Calculated properties

Crystal, Space group, Case, Theory, Remark, Result
La3Rh4Ge4, Immm, "r2SCAN-relaxed structure, a < b < c", r²SCAN + spin-orbit coupling, -, ballistic conductance per area (across the (001) plane) 0.173 ×10¹⁵ S/m²; ballistic conductance per area (across the (100) plane) 0.388 ×10¹⁵ S/m²; ballistic conductance per area (across the (010) plane) 0.344 ×10¹⁵ S/m²; ballistic conductance per area (across the (110) plane) 0.363 ×10¹⁵ S/m²; ballistic conductance per area (across the (101) plane) 0.386 ×10¹⁵ S/m²; ballistic conductance per area (across the (011) plane) 0.341 ×10¹⁵ S/m²
YPtGe2, Immm, "r2SCAN-relaxed structure, a < b < c", DFT (PBEsol), -, ballistic conductance per area (across the (111) plane) 0.338 ×10¹⁵ S/m²
LuPdGe, Imm2, "r2SCAN-relaxed structure, a < c < b", r2SCAN meta-GGA, -, ballistic conductance per area (across the (001) plane) 0.218 ×10¹⁵ S/m²; ballistic conductance per area (across the (100) plane) 0.413 ×10¹⁵ S/m²; ballistic conductance per area (across the (010) plane) 0.208 ×10¹⁵ S/m²; ballistic conductance per area (across the (110) plane) 0.408 ×10¹⁵ S/m²; ballistic conductance per area (across the (101) plane) 0.376 ×10¹⁵ S/m²; ballistic conductance per area (across the (011) plane) 0.218 ×10¹⁵ S/m²
Mg2Pd, Fd-3m, r2SCAN-relaxed structure, r2SCAN meta-GGA, -, ballistic conductance per area (across the (001) plane) 0.446 ×10¹⁵ S/m²; ballistic conductance per area (across the (110) plane) 0.452 ×10¹⁵ S/m²; ballistic conductance per area (across the (111) plane) 0.444 ×10¹⁵ S/m²
YCoGe2, Cmcm, -, TASK, not checked against measurements, ballistic conductance per area (across the (001) plane) 0.701 ×10¹⁵ S/m²; ballistic conductance per area (across the (100) plane) 0.597 ×10¹⁵ S/m²; ballistic conductance per area (across the (010) plane) 0.305 ×10¹⁵ S/m²; ballistic conductance per area (across the (110) plane) 0.586 ×10¹⁵ S/m²; ballistic conductance per area (across the (101) plane) 0.661 ×10¹⁵ S/m²; ballistic conductance per area (across the (011) plane) 0.686 ×10¹⁵ S/m²
CaNiIn4, Cmcm, -, RPBE, not checked against measurements, ballistic conductance per area (across the (001) plane) 0.447 ×10¹⁵ S/m²; ballistic conductance per area (across the (100) plane) 0.514 ×10¹⁵ S/m²; ballistic conductance per area (across the (010) plane) 0.393 ×10¹⁵ S/m²; ballistic conductance per area (across the (110) plane) 0.513 ×10¹⁵ S/m²; ballistic conductance per area (across the (101) plane) 0.493 ×10¹⁵ S/m²; ballistic conductance per area (across the (011) plane) 0.453 ×10¹⁵ S/m²
CaCu9Cd2, P4/mbm, r2SCAN-relaxed structure, HSE06 hybrid DFT, -, ballistic conductance per area (across the (001) plane) 0.613 ×10¹⁵ S/m²; ballistic conductance per area (across the (100) plane) 0.708 ×10¹⁵ S/m²; ballistic conductance per area (across the (110) plane) 0.691 ×10¹⁵ S/m²; ballistic conductance per area (across the (101) plane) 0.645 ×10¹⁵ S/m²; ballistic conductance per area (across the (111) plane) 0.670 ×10¹⁵ S/m²